When Hf2Ge in #140 (at 3 GPa) is calculated with GGA-PBEsol, the ρ_0λ along c is 10.11 10⁻¹⁶ Ω m².
We ran r²SCAN on CuAl2 in #164 and found that its ρ_0λ along c is 14.23 10⁻¹⁶ Ω m².
We ran r²SCAN on AlB2-type ZrB2 and found that its ρ_0λ along c is 24.02 10⁻¹⁶ Ω m².
When TiPdSi in #129 is calculated with r²SCAN, the ρ_0λ along c is 23.05 10⁻¹⁶ Ω m².
We ran vdW-DF-cx on HfB2 in #191 (on the lattice of AlB2) and found that its ρ_0λ along c is 22.44 10⁻¹⁶ Ω m².
We ran optB86b-vdW on B2 CoAl in #221 (-1% uniaxial strain along [001]) and found that its ρ_0λ along c is 17.89 10⁻¹⁶ Ω m², its E_strained − E_unstrained is 0.910 meV per atom and its axial stress under uniaxial loading (tensile positive) is -2.488 GPa.
We ran r²SCAN on Pd2In3 in #164 and found that its ρ_0λ along c is 19.57 10⁻¹⁶ Ω m².
When CaRu2P2 in #139 (on the lattice of CaNi2P2) is calculated with r²SCAN, the ρ_0λ along c is 11.47 10⁻¹⁶ Ω m².